DFT results

Formula & Theory & Remark & Harmonic heat capacity (500 K) [J/(g K)] & Harmonic heat capacity (600 K) [J/(g K)] \\
\hline
non-crystalline Si$_{0.5}$Ti$_{0.25}$Zr$_{0.25}$O$_{2}$ & r²SCAN+rVV10 & a learned potential made the glass & 0.770 & 0.810 \\
a-B$_{13}$C$_{6}$Co$_{31}$Fe$_{50}$ & DFT (r2SCAN) & a learned potential made the glass & 0.488 & 0.496 \\